Within PET-MAD-S 1.6 (machine-learned potential), ordered Ga$_{2}$P$_{0.5}$Sb$_{0.5}$Bi (space group I-42m) (+4.5% uniaxial strain along [001]) is found to have a volume of 28 Å³ per atom.
Ba$_{2}$O$_{6}$SnTi (space group Fm-3m) (+1.2% biaxial strain in the (001) plane) was studied in r2SCANh, where its theoretical energy gap equals 4.1 eV.